DFT results

HZO [Cmmm], manganese at the hafnium position by r2SCAN meta-GGA (remark: this charge state isn't settled) => minimum Mn–O interatomic distance in charge state -2 2.12 Å, Δr(Mn) from the lattice site, q = -2 0.00 Å